Cu2TiF6 (#162)
functional: r2SCAN+U
net spin moment: 0.00 μ_B/atom

Li3TcO5 (#2)
functional: r²SCAN
net spin moment: 0.00 μ_B/atom